Simulation summary

| Crystal | Symmetry | Case | Functional | Remark | Result |
|---|---|---|---|---|---|
| BaSnZr2O6 | Imm2 | - | AM05 | - | electron band mass 0.64 m₀ |
| Sc3Ru2Au | Cmmm, no. 65 | - | PET-OMat-S (machine-learned potential) | - | atomic volume 17.5 A^3/atom |
| ordered CuSn0.5Si0.5S2 | I-42m, no. 121 | cell parameters taken from Cu2CoSiS4 | r2SCAN meta-GGA | without LO-TO splitting | highest phonon wavenumber at q = 0 (without LO–TO splitting) 577 1/cm |
| CsK2Br3 | Immm, no. 71 | - | mBEEF | - | hole effective mass (harmonic mean over directions) 1.817 m₀; total energy with respect to the P-3m1 structure 10.54 meV atom⁻¹ |
| TiPt2In | Fm-3m, no. 225 | - | GAM | - | lowest optical-branch frequency at the BZ center (negative for an imaginary mode) 78.89 1/cm |
| CaZn3SeTe3 | R3m | +1.6% biaxial strain in the (0001) plane, other dimensions held | HSEsol | - | theoretical direct gap E_g,dir 1.982 eV |
| ordered LiAlS0.5Se1.5 | C2, no. 5 | - | DFT (PBEsol) | - | low-frequency dielectric constant 7.4 |
| SmIr2Sn2 | I4/mmm, no. 139 | - | LDA (VWN) | - | magnetic moment 1.17 μ_B/atom |
| Ti2Te | P6_3/mmc, no. 194 | - | DFT (PBEsol) | - | lowest optical-branch frequency at the BZ center (negative for an imaginary mode) 74.77 1/cm |
| CaPdTe | F-43m, no. 216 | - | PET-OMat-S (machine-learned potential) | - | bulk modulus B 60 GPa |
| Ge2As2O | Cmc21 | - | HSE06 hybrid DFT | - | theoretical band gap E_g 1.50 eV |
| K3BiSe4 | Cmmm, no. 65 | - | r2SCAN meta-GGA | - | bulk modulus B 24 GPa |
| ordered Ga0.8Al0.2P | I-4, no. 82 | - | HSE06 hybrid DFT | - | atomic volume 20.4 A^3/atom |
| CaMg2Ag4 | I4/mmm, no. 139 | - | vdW-DF2 | - | E_form -0.33 eV atom⁻¹ |
| Pt2AlGe | Pmc21 | - | PET-OMAD-S (machine-learned potential) | doubtful: the cell and its end members may not have kept one structure | excess enthalpy over a mechanical mixture of Pnma PtGe and Pnma PtAl -16.83 meV atom⁻¹ |
| Sc4AsSb2Bi | P2/m, no. 10 | - | SCAN+rVV10 | - | DOS within ~0.4 eV of E_F 0.184 states/eV per atom |